Task: estimate the r2SCAN meta-GGA result for InSc₃O₆ (space group Pm, monoclinic).
Answer: mean distance from the Sc site to its first shell of neighbours 2.146 Å